First-principles data

- Cs3RbTlBr5 in P1: DFT-PBEsol G_H 5.80 GPa, E_Hill 15.13 GPa, maximum zone-centre phonon frequency ω_max of the modelled cell 89.49 cm^-1, mixing enthalpy with respect to I4 Cs4TlBr5 and I4 Rb4TlBr5 2.835 meV per atom, Hill-averaged Poisson ratio 0.305, longitudinal sound velocity v_l (polycrystalline) 2.218 km s⁻¹